Compound  Space group  Case  Method  Remark  Result
NiTiCl6  R3  sheet, 2 layers  DFT-LDA  doubtful  harmonic average of the effective mass of holes over crystal directions 2.581 m₀
WMoSe4  Pmma  2D form, layer count 1  r²SCAN  -  harmonic average of the effective mass of holes over crystal directions 0.531 m₀
Lu6AlGaO12  R-3  -  r²SCAN  -  harmonic average of the effective mass of holes over crystal directions 2.051 m₀; G_Hill 76.90 GPa; polycrystalline Young's modulus (Hill) 201.3 GPa; elastic stiffness coefficient c11 301.9 GPa; elastic stiffness coefficient c12 110.2 GPa; elastic stiffness coefficient c13 131.7 GPa
AlGaHfMoO8  Cm  -  GGA-PBEsol  doubtful  harmonic average of the effective mass of holes over crystal directions 6.130 m₀
HfSnC2  Cm  -  GGA-PBE  doubtful  harmonic average of the effective mass of holes over crystal directions 2.889 m₀
Zn3CdHg2S6  P1  -  GGA-PBE  -  harmonic average of the effective mass of holes over crystal directions 0.277 m₀; energy relative to the composition-weighted average of ZnHgS2 and ZnCdS2 in their Cm forms -0.188 meV/atom
GaTeCl  Pnnm  -  PBE+D3(BJ)  -  harmonic average of the effective mass of holes over crystal directions 0.357 m₀
Cd2MgZnS2Se2  Fmm2  -  GGA-PBEsol  -  harmonic average of the effective mass of holes over crystal directions 0.282 m₀; energy relative to the composition-weighted average of CdZnSSe and CdMgSSe in their Pmm2 forms 1.198 meV/atom
MoWSeTe3  Pmm2  -  GGA-PBE  doubtful  harmonic average of the effective mass of holes over crystal directions 0.697 m₀
MgZnCd2O4  Pm  -  mBJ  -  harmonic average of the effective mass of holes over crystal directions 1.178 m₀
InGa2AlO6  R3  -  GGA-PBEsol  doubtful  harmonic average of the effective mass of holes over crystal directions 1.601 m₀
HfZr2Se6  R-3  sheet, 4 layers  GGA-PBE  -  harmonic average of the effective mass of holes over crystal directions 0.184 m₀
Ge2SSe  Pmc21  2D form, layer count 1  rev-vdW-DF2  -  harmonic average of the effective mass of holes over crystal directions 0.285 m₀
K2Pt4Se3S3  Cm  -  GGA-PBE  doubtful  harmonic average of the effective mass of holes over crystal directions 1.514 m₀
ZrGeO4  Cmmm  -  GGA-PBE  -  harmonic average of the effective mass of holes over crystal directions 1.739 m₀
InGaSSe  R3m  -  r2SCAN+D4  -  harmonic average of the effective mass of holes over crystal directions 0.283 m₀
Si2GeO6  C2  -  GGA-PBEsol  doubtful  harmonic average of the effective mass of holes over crystal directions 3.373 m₀
Sr2OsH6  Fm-3m  -  GGA-PBE  doubtful  harmonic average of the effective mass of holes over crystal directions 5.120 m₀
HfZrGeSiO8  Pm  -  GGA-PBE  -  harmonic average of the effective mass of holes over crystal directions 1.876 m₀
Si2P2S  Cmc21  -  GGA-PBEsol  -  harmonic average of the effective mass of holes over crystal directions 0.425 m₀; G_Hill 38.05 GPa; polycrystalline Young's modulus (Hill) 87.40 GPa; Poisson's ratio (Voigt–Reuss–Hill average) 0.148; longitudinal wave velocity of the polycrystalline aggregate 6.013 km/s
SnGe2SeTe2  P3m1  -  DFT-LDA  doubtful: the gap is so narrow that the bands may be inverted  harmonic average of the effective mass of holes over crystal directions 1.161 m₀
WMoSe3Te  Pmn21  sheet, 1 layer  rev-vdW-DF2  -  harmonic average of the effective mass of holes over crystal directions 0.603 m₀
BiSb3Se6  Cm  -  r2SCAN+D3(BJ)  doubtful: the gap is so narrow that the bands may be inverted  harmonic average of the effective mass of holes over crystal directions 0.241 m₀
InGaAl6As8  P1  -  GGA-PBEsol  -  harmonic average of the effective mass of holes over crystal directions 0.191 m₀; energy relative to the composition-weighted average of GaAl3As4 and InAl3As4 in their Cc forms 1.498 meV/atom
Li4PH  I41/a  -  vdW-DF2  -  harmonic average of the effective mass of holes over crystal directions 1.319 m₀; G_Hill 19.19 GPa; polycrystalline Young's modulus (Hill) 47.22 GPa; elastic stiffness coefficient c11 44.95 GPa; elastic stiffness coefficient c12 20.97 GPa; elastic stiffness coefficient c13 15.04 GPa
CsK3I2Br2  I4/mmm  -  PBEsol+D3(BJ)  doubtful  harmonic average of the effective mass of holes over crystal directions 0.825 m₀
Rb2ClI  P4/mmm  -  revPBE+D3(BJ)  doubtful  harmonic average of the effective mass of holes over crystal directions 0.982 m₀
AlIn2Ga9N12  P31m  -  SCAN  -  harmonic average of the effective mass of holes over crystal directions 0.476 m₀
HfZrTiSnS8  -  2D form  GLLB-SC  -  harmonic average of the effective mass of holes over crystal directions 0.404 m₀
Cd2I3Cl  R-3m  -  PBE+D3(BJ)  doubtful  harmonic average of the effective mass of holes over crystal directions 0.767 m₀
La2YNbO7  Ama2  -  GGA-PBE  -  harmonic average of the effective mass of holes over crystal directions 1.764 m₀
LiNbO3  C2/m  -  GGA-PBE  -  harmonic average of the effective mass of holes over crystal directions 1.456 m₀